orthorhombic LiMnPO4 (Cmcm, No. 63) by PBEsol+DMFT (remark: not the ground state) => maximum long-time d-shell magnetic moment in the paramagnetic phase 4.864 Bohr magnetons, maximum instantaneous local moment of a d shell 4.877 Bohr magnetons
monoclinic NbCuTe2 (P2_1/m, No. 11) by PBEsol+DMFT => maximum long-time d-shell magnetic moment in the paramagnetic phase 0.110 Bohr magnetons, maximum instantaneous local moment of a d shell 1.730 Bohr magnetons, effective mass enhancement 1.092
CrIr5, film, in (10-10) orientation,, film thickness ca. 12 Å, Miller–Bravais indices {11-20} in the underlying hexagonal lattice by PBEsol+DMFT => maximum long-time d-shell magnetic moment in the paramagnetic phase 0.951 Bohr magnetons, maximum instantaneous local moment of a d shell 2.265 Bohr magnetons, effective mass enhancement 1.232
hexagonal HoCr6Ge6 (P6/mmm, No. 191) by PBEsol+DMFT => maximum long-time d-shell magnetic moment in the paramagnetic phase 0.408 Bohr magnetons, maximum instantaneous local moment of a d shell 1.982 Bohr magnetons
tetragonal Pd4Te (P-42_1c, No. 114) by PBEsol+DMFT => maximum long-time d-shell magnetic moment in the paramagnetic phase 0.012 Bohr magnetons, maximum instantaneous local moment of a d shell 0.648 Bohr magnetons, effective mass enhancement 1.053
monoclinic Mg2NiBr6 (C2/m, No. 12), Cl dopant on a Br site (next to 2 Mg and 1 Ni), 1-in-18 replacement by PBEsol+DMFT => maximum long-time d-shell magnetic moment in the paramagnetic phase 1.884 Bohr magnetons, maximum instantaneous local moment of a d shell 1.916 Bohr magnetons
quadruple perovskite SrFe4Cu3O12 (Im-3, No. 204), neutral Fe vacancy, periodic cell with 40 atoms by PBEsol+DMFT => maximum long-time d-shell magnetic moment in the paramagnetic phase 4.473 Bohr magnetons, maximum instantaneous local moment of a d shell 4.535 Bohr magnetons
orthorhombic TaWV2S8 (Pmm2, No. 25), Sb dopant on a vanadium site (site 1 of 2), 1-in-4 replacement by PBEsol+DMFT => maximum long-time d-shell magnetic moment in the paramagnetic phase 0.896 Bohr magnetons, maximum instantaneous local moment of a d shell 1.945 Bohr magnetons
orthorhombic VNi2Zn (Cmmm, No. 65) by PBEsol+DMFT => maximum long-time d-shell magnetic moment in the paramagnetic phase 0.352 Bohr magnetons, maximum instantaneous local moment of a d shell 1.940 Bohr magnetons, effective mass enhancement 1.421
orthorhombic MnPt6Zn5 (Cmmm, No. 65) by PBEsol+DMFT (remark: not the ground state) => maximum long-time d-shell magnetic moment in the paramagnetic phase 3.887 Bohr magnetons, maximum instantaneous local moment of a d shell 3.993 Bohr magnetons
tetragonal Ca2MnNi4As3 (P-4m2, No. 115), neutral Ni vacancy (site 2 of 3), periodic cell with 30 atoms by PBEsol+DMFT (remark: not the ground state) => maximum long-time d-shell magnetic moment in the paramagnetic phase 3.658 Bohr magnetons, maximum instantaneous local moment of a d shell 3.775 Bohr magnetons
orthorhombic HfMoO4 (100) (Cmmm, No. 65), film thickness 6.7 Å by PBEsol+DMFT => maximum long-time d-shell magnetic moment in the paramagnetic phase 1.571 Bohr magnetons, maximum instantaneous local moment of a d shell 2.107 Bohr magnetons
WC-type MoN by PBEsol+DMFT => maximum long-time d-shell magnetic moment in the paramagnetic phase 0.080 Bohr magnetons, maximum instantaneous local moment of a d shell 1.698 Bohr magnetons, effective mass enhancement 1.113
tetragonal MnGa2O4 (I-4, No. 82), Al dopant on a Ga site (site 2 of 2), 1-in-10 replacement by PBEsol+DMFT => maximum long-time d-shell magnetic moment in the paramagnetic phase 4.836 Bohr magnetons, maximum instantaneous local moment of a d shell 4.853 Bohr magnetons
orthorhombic LaCrS3 (Pnma, No. 62) by PBEsol+DMFT => maximum long-time d-shell magnetic moment in the paramagnetic phase 3.116 Bohr magnetons, maximum instantaneous local moment of a d shell 3.329 Bohr magnetons
trigonal RhPt2Ga2 (P-3m1, No. 164) by PBEsol+DMFT => maximum long-time d-shell magnetic moment in the paramagnetic phase 0.013 Bohr magnetons, maximum instantaneous local moment of a d shell 1.145 Bohr magnetons, effective mass enhancement 1.049
Fe4CoPd2Ni (I4/mmm) by PBEsol+DMFT => maximum long-time d-shell magnetic moment in the paramagnetic phase 2.387 Bohr magnetons, maximum instantaneous local moment of a d shell 2.676 Bohr magnetons
monoclinic Fe3ZnSb8 (P2/m, No. 10) by PBEsol+DMFT => maximum long-time d-shell magnetic moment in the paramagnetic phase 0.650 Bohr magnetons, maximum instantaneous local moment of a d shell 1.757 Bohr magnetons
MnFe6Ni7 (P4/mmm), Au substituting for Ni (site 2 of 4), 14.3% Au by PBEsol+DMFT => maximum long-time d-shell magnetic moment in the paramagnetic phase 2.973 Bohr magnetons, maximum instantaneous local moment of a d shell 3.267 Bohr magnetons
RuFeIrSi (F-43m) by PBEsol+DMFT => maximum long-time d-shell magnetic moment in the paramagnetic phase 2.755 Bohr magnetons, maximum instantaneous local moment of a d shell 2.917 Bohr magnetons
orthorhombic LaNi2SbC (Cmcm, No. 63) by PBEsol+DMFT => maximum long-time d-shell magnetic moment in the paramagnetic phase 0.062 Bohr magnetons, maximum instantaneous local moment of a d shell 1.038 Bohr magnetons, effective mass enhancement 1.194
Mg14CrGa (P-6m2), neutral H interstitial, 32-atom cell by PBEsol+DMFT => maximum long-time d-shell magnetic moment in the paramagnetic phase 4.165 Bohr magnetons, maximum instantaneous local moment of a d shell 4.253 Bohr magnetons
tetragonal MoCr3Rh4 (I4/mmm, No. 139) by PBEsol+DMFT (remark: not the ground state) => maximum long-time d-shell magnetic moment in the paramagnetic phase 0.839 Bohr magnetons, maximum instantaneous local moment of a d shell 2.239 Bohr magnetons, effective mass enhancement 1.572
tetragonal VMo4Si3 (I4/mcm, No. 140) by PBEsol+DMFT => maximum long-time d-shell magnetic moment in the paramagnetic phase 0.191 Bohr magnetons, maximum instantaneous local moment of a d shell 1.849 Bohr magnetons, effective mass enhancement 1.153